DFT results

According to LAK on r2SCAN geometries, an O atom (neighbours Ga at 1.84 Å (which has 5 O), Ga at 1.88 Å (4 O), Ga at 2.05 Å (4 O); 2.45 Å from the defect) at an O vacancy with one H 2.2 Å away (charge -1; as H on metal; the missing O was bonded to 3 Ga; the metals nearest to the vacant site are Ga at 1.5 Å, Ga at 1.6 Å, Ga at 2.2 Å, In at 3.2 Å and Ga at 3.4 Å) in non-crystalline In-Ga oxide of metal composition In:Ga = 1:5 (remark: such values missed their lab check; a learned potential made the glass; metals trap two of the electrons, and in HSE06 such forms are almost never as stable as charge +1) has a ¹⁷O NMR quadrupolar coupling parameter C_Q of 5.62 MHz and a η (EFG) of 0.65.
At the PBEsol on HSE06 geometries level, interstitial H (charge 0; spin moment 1 μB; 0.1 Å into the Si from the interface; nearest its centre are H at 0.0 Å, Si at 1.5 Å and Si at 2.3 Å) in a stack of SiO2 on Si(001) (model 2) (remark: atoms' shifts narrowly missed their lab check; one small model of the interface) shows a defect-induced Si 2p BE shift in the initial-state approximation (one atom, 3.0 Å from the defect center) of -0.02 eV, an initial-state ΔBE(Si 2p) due to the defect (avg. of 2 atoms, 3.1 Å from defect center) of -0.01 eV, a defect-induced Si 2p BE shift in the initial-state approximation (one atom, 3.4 Å from the defect center) of 0.02 eV, a defect-induced O 1s BE shift in the initial-state approximation (one atom, 3.5 Å from the defect center) of 0.09 eV, a defect-induced Si 2p BE shift in the initial-state approximation (one atom, 3.5 Å from the defect center) of -0.20 eV and a defect-induced ΔEB(Si 2p) (initial state, one atom 3.8 Å from the defect center, lower of 2 distinct values there) of 0.02 eV.
According to r2SCAN+rVV10, the band of the O-H stretch of weakly hydrogen-bonded OH bonded to Si (the higher in wavenumber of 2 such; 2 modes per cell) at the reacting site before the step O-H* + SiMe3(NEt2) → O-SiMe2(NEt2)* + CH4 on α-cristobalite SiO2(101) surface with 4.9 single silanol groups per nm² (A_cell = 1.6 nm²) (remark: not checked against measurements) has an infrared intensity per cell for polarization perpendicular to the surface of 8.4 km/mol.
At the ωB97X-D3(BJ) level, the gas-phase protolysis WH2Cp2 + CH3C(O)OH → WH(CH3C(O)O)Cp2 + H2 shows an entropy of activation at 298 K with respect to the free reactants (singlet channel, 1 bar standard state) of -161.6 J/(mol K) and a zero-point vibrational energy contribution to the enthalpy of activation from separated reactants along the singlet path of -10.8 kJ mol⁻¹.